DFT results

With DFT-PBEsol, we obtain for the band of the bend of OH bonded to Si (mixed with the Si-O stretch of OH bonded to Si; motion of the slab's own bonds; one mode per cell) at the reacting site before the step O-H* + GaMe3 → O-GaMe2* + CH4 on (101) surface of α-cristobalite SiO$_{2}$ with 4.9 Q³ silanols/nm² (1.6 nm² per periodic cell) (remark: not checked against measurements; rough, from few k-points) an absolute IR intensity A per cell (E ∥ surface, both directions summed) of 110 km/mol.

Calculations on the band of the Hf-N stretch of NH bonded to C and Hf (mixed with the skeletal bend at C bonded to two C and N; skeletal bend at Hf bonded to N and six O; the lower in wavenumber of 2 such; one mode per cell) at the reacting site after the step OH* + aniline → NHPh* + H2O on hydroxylated monoclinic HfO2(-111), with 2.3 terminal OH and 2.3 bridging OH per nm² (1.3 nm² cell) with rev-vdW-DF2 (remark: not checked against measurements; the product may have lower forms; less sure, as it couples to atoms that were held) yield an absolute IR intensity A per cell (E-field perpendicular to the surface) of 8.0 km/mol.

With DFT-PBEsol, we obtain for the band of the antisymmetric N-H stretch of NH2 bonded to Si (the lower in wavenumber of 2 such; one mode per cell) at the reacting site before the step N-H* + Hf(NMe2)4 → N-Hf(NMe2)3* + HNMe2 on NH$_{2}$/NH-terminated amorphous Si$_{3}$N$_{4}$ (4.3 NH$_{2}$/nm², 4.3 NH/nm²) (1.2 nm² per periodic cell) (remark: not checked against measurements; one small patch, and a learned potential made the glass; rough, from few k-points) an absolute IR intensity A per cell (E ∥ surface, both directions summed) of 16 km/mol.

Calculations on the band of the twist of CH2 bonded to C and Ru (mixed with the rock of CH2 bonded to C and Ru; the higher in wavenumber of 2 such; one mode per cell) at the reacting site after the step Ru(dmbd)(CO)3 → Ru(dmbd)(CO)2* + CO* (dmbd = 2,3-dimethylbutadiene) on Mo(110) (clean) (1.1 nm² per periodic cell) with rev-vdW-DF2 (remark: not checked against measurements; the product may have lower forms) yield an absolute IR intensity A per cell (E-field perpendicular to the surface) of 0.2 km/mol.

With rev-vdW-DF2, we obtain for the band of the antisymmetric Mo-F stretch of F bonded to Mo and Rh (the higher in wavenumber of 2 such; one mode per cell) at the reacting site after the step MoF6 → MoF5* + F* on bare Rh(111) (1.0 nm² cell) (remark: not checked against measurements; the product may have lower forms) an absolute IR intensity A per cell (E-field perpendicular to the surface) of 0.0 km/mol.

With rev-vdW-DF2, we obtain for the band of the bend of SiH bonded to three Si (mixed with the bend of SiH bonded to Ge and two Si; one mode per cell) beside the reacting site before the step SiH2Cl2(g) → SiHCl2* + H* (at two bonded surface atoms (bare Ge and bare Ge)) on (110)-oriented silicon with hydrogen surface termination outside the reaction site (1.3 nm² per periodic cell) (remark: not checked against measurements) an absolute IR intensity A per cell (E-field perpendicular to the surface) of 0.0 km/mol.

With DFT-PBEsol, we obtain for the band of the bend of CH bonded to two C and Ru (mixed with the C-C stretch of CH bonded to two C and Ru; the 3rd highest in wavenumber of 5 such; 3 modes per cell) at the reacting site after the step O-H* + Ru(EtCp)2 → O-Ru(EtCp)* + EtCpH on hydroxylated α-Al$_{2}$O$_{3}$(0001) with a bridging OH density of 15.3 nm⁻² (1.4 nm² per periodic cell) (remark: not checked against measurements; the product may have lower forms) an absolute IR intensity A per cell (E-field perpendicular to the surface) of 1.0 km/mol.

With DFT-PBEsol, we obtain for the band of the symmetric C-H stretch of CH3 bonded to C (3 modes per cell) at the reacting site after the step O-H* + Si(OEt)4 → O-Si(OEt)3* + EtOH on a-InGaZnO$_{4}$ terminated by OH at an areal density of 6.9 nm⁻² (1.2 nm² per periodic cell) (remark: not checked against measurements; one small patch, and a learned potential made the glass; the product may have lower forms; rough, from few k-points) an absolute IR intensity A per cell (E ∥ surface, both directions summed) of 52 km/mol.

With rev-vdW-DF2, we obtain for the band of the antisymmetric C-H stretch of CH2 bonded to C and Ru (2 modes per cell) at the reacting site after the step Ru(dmbd)(CO)3 → Ru(dmbd)(CO)2* + CO* (dmbd = 2,3-dimethylbutadiene) on Al(111) (clean) (1.1 nm² per periodic cell) (remark: not checked against measurements; the product may have lower forms) an absolute IR intensity A per cell (E-field perpendicular to the surface) of 2.4 km/mol.

With DFT-PBEsol, we obtain for the band of the scissor of CH2 bonded to two C (the lower in wavenumber of 2 such; one mode per cell) at the reacting site after the step Ru(EtCp)2 → C14H17Ru* + H* (Ru(EtCp)2 dissociates at a C-H bond of an ethyl's CH3) on Ir(111), with a quarter layer of O in fcc hollows (2×2) (1.0 nm² cell) (remark: not checked against measurements; the product may have lower forms) an absolute IR intensity A per cell (E-field perpendicular to the surface) of 0.0 km/mol.

Calculations on the band of the Mo-Cl stretch of Cl bonded to Mo (mixed with the Ru-O stretch of O bonded to Mo and Ru; one mode per cell) at the reacting site before the step MoO2Cl* → MoO2* + Cl* (earlier: MoO2Cl2 dissociates at its bond to Cl) on Ru(0001) (clean) (1.0 nm² per periodic cell) with r2SCAN+rVV10 (remark: not checked against measurements) yield an absolute IR intensity A per cell (E-field perpendicular to the surface) of 15 km/mol.